Computed values

r²SCAN+rVV10 gives trigonal Ta3SeIBr6 in P3m1 a distance to the next valence band of 0.00 eV.